DFT results

N12 gives α-Bi2SeO5 (space group Aem2, No. 39) (uniaxially strained by +1.6% along [001]) a calculated VBM–CBM gap of 3.10 eV. PBEsol predicts that RhCoP (space group P4/nmm) (remark: without LO-TO splitting) has a maximum zone-center phonon frequency (no LO-TO splitting) of 490 cm-1. PET-MAD-S 1.6 (machine-learned potential) gives Cu6SnTeSe4S4 (space group Imm2, No. 44) a lowest optical-branch frequency at the BZ center (negative for an imaginary mode) of -36.67 cm-1. PET-OMAD-S+D3(BJ) (machine-learned potential) gives KNaZn2P2 (space group P-3m1, No. 164) a shear modulus (VRH average) of 30.22 GPa, an E_Hill of 73.05 GPa, an elastic modulus C11 of 140.4 GPa, an elastic modulus C12 of 38.77 GPa, an elastic modulus C13 of 20.94 GPa and an elastic modulus C33 of 32.47 GPa.